HSE06 on r2SCAN geometries predicts that an O atom (neighbours Ga at 1.83 Å (which has 4 O), Zn at 1.91 Å (4 O), Zn at 1.97 Å (4 O); 2.53 Å from the defect) at an O vacancy (charge 0; the missing O was bonded to 2 In and 2 Zn; nearest metals In at 1.6 Å, In at 1.9 Å, Zn at 2.4 Å, Zn at 3.1 Å and Ga at 3.6 Å) in low-density non-crystalline InGaZnO4 (mass density 5.53 g/cm³) (remark: such values missed their lab check; a learned potential made the glass) has a quadrupole coupling C_Q of ¹⁷O of 4.88 MHz and a field-gradient asymmetry η of 0.21.